An ordered monolayer of the thiol C12H26S (R-SH → RS* + H*, R = dodecyl, H* on a surface anion) on bare rutile TiO2(110) (5.23 molecules/nm², 2 per cell) was studied in rev-vdW-DF2 (remark: this kind of calculation missed its lab check; sensitive to the slab's thickness; such tilts were far too large; not every molecule is bonded to the surface; protons moved, so the layer isn't quite the equation's product), where its mean tilt of the tails from the surface normal equals 27.5 degrees.